{"formula": "C4 S6", "sg": "P2₁/c, No. 14", "xc": "r2SCAN+rVV10 shifted to the HSE06 gap", "refractive index at long wavelengths": 2.37, "electronic permittivity": 5.64, "refractive index at 589 nm": 2.70, "birefringence at long wavelengths": 0.359, "birefringence at 589 nm": 0.511, "onset of direct absorption at 1 per μm [eV]": 2.46}
{"formula": "Cu3 Mn1 S2 Se2", "sg": "C2, No. 5", "xc": "r2SCAN meta-GGA", "elastic constant (C44) [GPa]": 22.2, "elastic constant (C55) [GPa]": 14.2, "elastic constant (C66) [GPa]": 23.2, "elastic constant (C15) [GPa]": -6.2, "elastic constant (C25) [GPa]": -0.2, "elastic constant (C35) [GPa]": 6.3}
{"formula": "Sc2Si", "sg": "P-62m", "xc": "r2SCAN meta-GGA", "plasma frequency [eV]": 1.95, "rms Fermi velocity [×10⁵ m/s]": 2.42, "resistivity times mean free path [×10⁻¹⁶ Ω m²]": 34.3, "lowest plasma frequency [eV]": 1.31, "highest plasma frequency [eV]": 2.83, "resistivity times mean free path along best axis [×10⁻¹⁶ Ω m²]": 16.8}
{"formula": "Na2 Ni2 O6 Te1", "sg": "C2/m, No. 12", "xc": "r2SCAN+U", "formation energy [eV per atom]": -1.6}